{"compound": "TiO₂ (structure type: anatase)", "system": "epitaxial (112) film, +0.5% in-plane biaxial strain, C2/c symmetry", "method": "DFT-LDA", "remark": "not checked against measurements", "strain energy relative to the stress-free cell [meV per formula unit]": 1.3, "mean in-plane stress (positive if tensile) [GPa]": 1.2}
{"compound": "rutile-structured TiO₂", "system": "fully strained epitaxial (100) film on WO₂, C2 phase", "method": "DFT-LDA", "remark": "not checked against measurements; one mode may be slightly unstable", "strain energy relative to the stress-free cell [meV per formula unit]": 167.9, "mean in-plane stress (positive if tensile) [GPa]": -8.2, "strain imposed on the film's plane through the basal lattice constant (positive if tensile) [%]": 6.77, "strain imposed on the film's plane through lattice constant c (positive if tensile) [%]": -5.62}
{"compound": "perovskite SrTiO3", "system": "(001) film at +0.5% biaxial strain, space group Ima2", "method": "DFT-LDA", "remark": "not checked against measurements; its symmetry isn't settled", "strain energy relative to the stress-free cell [meV per formula unit]": 3.2, "mean in-plane stress (positive if tensile) [GPa]": 1.3}
{"compound": "B1 MgO", "system": "epitaxial (001) film, +1% in-plane biaxial strain, I4/mmm symmetry", "method": "GGA-PBEsol", "remark": "not checked against measurements", "strain energy relative to the stress-free cell [meV per formula unit]": 3.7, "mean in-plane stress (positive if tensile) [GPa]": 3.1}
{"compound": "Ruddlesden–Popper (RP) compound Sr₂TiO₄", "system": "(001) film coherently strained to SrRuO₃, space group I4/mmm", "method": "DFT-LDA", "remark": "not checked against measurements", "strain energy relative to the stress-free cell [meV per formula unit]": 10.5, "mean in-plane stress (positive if tensile) [GPa]": 2.3, "imposed biaxial strain (positive if tensile) [%]": 0.78}
{"compound": "rutile-structured TiO₂ with Ti-site Sn substitution (1 in 8 f.u.)", "system": "epitaxial (001) film, -2% in-plane biaxial strain, C2/m symmetry", "method": "GGA-PBEsol", "remark": "not checked against measurements; functionals give different space groups", "strain energy relative to the stress-free cell [meV per formula unit]": 27.4, "mean in-plane stress (positive if tensile) [GPa]": -7.1}
{"compound": "perovskite SrHfO3", "system": "(001) film at -1% biaxial strain, space group P21/m", "method": "GGA-PBEsol", "remark": "not checked against measurements", "strain energy relative to the stress-free cell [meV per formula unit]": 13.2, "mean in-plane stress (positive if tensile) [GPa]": -3.3}
{"compound": "rutile TiO2 with 2 Al for Ti and 1 O vacancy in 8 formula units", "system": "lowest arrangement found, (100) film at +2% biaxial strain, space group P1", "method": "r2SCAN+rVV10", "remark": "not checked against measurements", "strain energy relative to the stress-free cell [meV per formula unit]": 22.6, "mean in-plane stress (positive if tensile) [GPa]": 5.8}
{"compound": "perovskite compound SrSnO₃", "system": "epitaxial (111) film, +2% in-plane biaxial strain, P21/c symmetry", "method": "r2SCAN+rVV10", "remark": "not checked against measurements", "strain energy relative to the stress-free cell [meV per formula unit]": 47.0, "mean in-plane stress (positive if tensile) [GPa]": 5.7}
{"compound": "rutile TiO2 with 1 Zr for Ti in 8 formula units", "system": "(110) film at -2% biaxial strain, space group Imm2", "method": "GGA-PBEsol", "remark": "not checked against measurements; for one orientation of the dopants", "strain energy relative to the stress-free cell [meV per formula unit]": 35.8, "mean in-plane stress (positive if tensile) [GPa]": -9.7}
{"compound": "SrTiO₃ (perovskite, 8 f.u. cell, 4 Ba in place of Sr)", "system": "one quasi-random cell, (001) film at +1% biaxial strain, space group Ama2", "method": "DFT-LDA", "remark": "not checked against measurements; for one orientation of the dopants", "strain energy relative to the stress-free cell [meV per formula unit]": 8.8, "mean in-plane stress (positive if tensile) [GPa]": 2.3}
{"compound": "rutile-structured TiO₂", "system": "(100) film strained 50% of the way to the lattice of SnO2, space group Pnn2", "method": "DFT-LDA", "remark": "not checked against measurements", "strain energy relative to the stress-free cell [meV per formula unit]": 85.9, "mean in-plane stress (positive if tensile) [GPa]": 10.1, "strain imposed on the film's plane through the basal lattice constant (positive if tensile) [%]": 1.90, "strain imposed on the film's plane through lattice constant c (positive if tensile) [%]": 4.67}
{"compound": "Ruddlesden–Popper (RP) compound Ca₂TiO₄", "system": "Pbca film, -2% equibiaxial strain in the (001) film plane", "method": "GGA-PBEsol", "remark": "not checked against measurements", "strain energy relative to the stress-free cell [meV per formula unit]": 29.7, "mean in-plane stress (positive if tensile) [GPa]": -2.5}
{"compound": "rutile-structured TiO₂", "system": "(100) film clamped to the lattice of IrO2, space group Pnn2", "method": "DFT-LDA", "remark": "not checked against measurements", "strain energy relative to the stress-free cell [meV per formula unit]": 153.9, "mean in-plane stress (positive if tensile) [GPa]": 8.1, "strain imposed on the film's plane through the basal lattice constant (positive if tensile) [%]": -2.46, "strain imposed on the film's plane through lattice constant c (positive if tensile) [%]": 7.55}
{"compound": "perovskite compound BaTiO₃", "system": "epitaxial (001) film, 0% in-plane biaxial strain, R3m symmetry", "method": "DFT-LDA", "remark": "not checked against measurements", "strain energy relative to the stress-free cell [meV per formula unit]": 0.1, "mean in-plane stress (positive if tensile) [GPa]": 0.0}
{"compound": "SrTiO₃ in the perovskite structure with 1 La and 1 Al substituting for Sr and Ti, respectively, per 4 f.u.", "system": "film orientation: (110), biaxial strain: 0%, space group: P1, configuration: lowest in energy found", "method": "DFT-LDA", "remark": "not checked against measurements; for one orientation of the dopants", "strain energy relative to the stress-free cell [meV per formula unit]": 3.2, "mean in-plane stress (positive if tensile) [GPa]": -0.9}